SevenNet-0+D3(BJ) (machine-learned potential) gives a neutral O vacancy in alpha-cristobalite SiO2 (space group P43212) (24-atom cell, Si-rich) a ΔEf of 1.10 eV.